Calculated properties

Sr2HfTiO6 (space group P21/c) | r2SCAN | calculated density: 6.46 g/cm³ | E_hull (compound itself excluded from the hull): 12 meV atom⁻¹ | atomisation energy per atom: 6.71 eV atom⁻¹
BaPtGe3 (space group I4mm) | r2SCAN | calculated density: 8.44 g/cm³ | E_hull (compound itself excluded from the hull): -62 meV atom⁻¹ | atomisation energy per atom: 4.55 eV atom⁻¹ | total density of states (TDOS) at E_F: 0.31 per eV per atom
KY(CO3)F2 (space group Pm) | BEEF-vdW | calculated density: 2.86 g/cm³
ReBe2 (space group Fd-3m) | PBEsol | calculated density: 11.72 g/cm³ | total density of states (TDOS) at E_F: 0.34 per eV per atom; vs lab value: ReBe2 (P63/mmc): density 11.632 g/cm³ (X-ray density)
LuAu3 (space group Pmmn) | r2SCAN | calculated density: 16.71 g/cm³ | E_hull (compound itself excluded from the hull): -8 meV atom⁻¹ | atomisation energy per atom: 4.39 eV atom⁻¹ | total density of states (TDOS) at E_F: 0.33 per eV per atom
Tl2SiF6 (space group Fm-3m) | r²SCAN+rVV10 | calculated density: 6.32 g/cm³ | E_hull (compound itself excluded from the hull): 8 meV atom⁻¹ | atomisation energy per atom: 4.54 eV atom⁻¹; vs lab value: density 5.72 g/cm³
YScS2 (space group Fd-3m) | PBEsol | calculated density: 4.40 g/cm³ | total density of states (TDOS) at E_F: 0.50 per eV per atom
BaMn2P2 (space group I4/mmm) | r2SCAN | calculated density: 4.82 g/cm³ | E_hull (compound itself excluded from the hull): -225 meV atom⁻¹ | atomisation energy per atom: 4.10 eV atom⁻¹